DFT results

monoclinic zirconium(IV) oxide, defect pair of a missing O atom and a F-for-O substitution, energetically preferred configuration in each charge state
functional: DD-r2SCAN
remark: not checked against measurements
relaxation volume (charge -1, Fermi level at the valence band top): 2.2 Å³
relaxation volume (charge -1, Fermi level at the conduction band bottom): 1.9 Å³
slope of the formation energy with tensile biaxial strain in the (001) plane (charge -1, Fermi level at the valence band top): -104 meV/%
slope of the formation energy with tensile strain under uniaxial stress along [100] (charge -1, Fermi level at the valence band top): -53 meV/%

fcc metallic silver, Sb at a substitutional site
functional: RPBE
remark: the same calculation in PBEsol missed its lab check
relaxation volume: 7.5 Å³
slope of the formation energy with tensile biaxial strain in the (111) plane: -40 meV/%
slope of the formation energy with tensile strain under uniaxial stress along [100]: -6 meV/%

m-hafnium(IV) oxide, defect pair of a H interstitial and an Al-for-Hf substitution, energetically preferred configuration in each charge state
functional: r²SCAN
remark: not checked against measurements
relaxation volume (charge 0): -1.3 Å³
slope of the formation energy with tensile biaxial strain in the (001) plane (charge 0): 148 meV/%
slope of the formation energy with tensile strain under uniaxial stress along [100] (charge 0): 1 meV/%

wurtzite AlN (space group P63mc), Au on Al's site, in its lowest form at each charge
functional: HSE06
remark: not checked against measurements
relaxation volume (charge 0): 9.1 Å³
slope of the formation energy with tensile biaxial strain in the (001) plane (charge 0): -193 meV/%
slope of the formation energy with tensile strain under uniaxial stress along [100] (charge 0, minimum over orientations): -116 meV/%
slope of the formation energy with tensile strain under uniaxial stress along [100] (charge 0, maximum over orientations): -44 meV/%

sinoite (disilicon dinitride oxide), P interstitial, lowest-energy structure on the migration pathway
functional: HSE06
remark: not checked against measurements
relaxation volume (charge -1, Fermi level at the valence band top): 11.2 Å³
relaxation volume (charge -1, Fermi level at the conduction band bottom): 2.0 Å³

B4 zinc monoxide, defect pair of a H interstitial and a missing Zn atom, energetically preferred configuration in each charge state
functional: DD-r2SCAN
remark: not checked against measurements
relaxation volume (charge 0): 1.7 Å³
slope of the formation energy with tensile biaxial strain in the (001) plane (charge 0): -17 meV/%
slope of the formation energy with tensile strain under uniaxial stress along [100] (charge 0, minimum over orientations): -15 meV/%
slope of the formation energy with tensile strain under uniaxial stress along [100] (charge 0, maximum over orientations): 4 meV/%

corundum (aluminum(III) oxide), defect pair of a N-for-O substitution and a F-for-O substitution, energetically preferred configuration in each charge state
functional: r²SCAN
remark: the pair may not be bound; not checked against measurements
relaxation volume (charge +2, Fermi level at the valence band top): 6.4 Å³
relaxation volume (charge +2, Fermi level at the conduction band bottom): 22.3 Å³
slope of the formation energy with tensile biaxial strain in the (001) plane (charge +2, Fermi level at the valence band top): -37 meV/%
slope of the formation energy with tensile strain under uniaxial stress along [100] (charge +2, Fermi level at the valence band top, minimum over orientations): -23 meV/%
slope of the formation energy with tensile strain under uniaxial stress along [100] (charge +2, Fermi level at the valence band top, maximum over orientations): 5 meV/%

Ni (nickel) (space group Fm-3m, #225), H interstitial, ferromagnetic state, another low-lying configuration, 4-fold Ni-coordinated H, offset by 1.54 Å from the nearest ideal Ni position
functional: RPBE
remark: rough, from a coarse k-mesh
relaxation volume: 3.2 Å³